DFT results

r2SCAN meta-GGA gives a-Si0.73Ca0.15Al0.12OxNy (N/(N+O) = 0.69) (remark: a learned potential made the glass) a static relative permittivity ε_r of 8.833.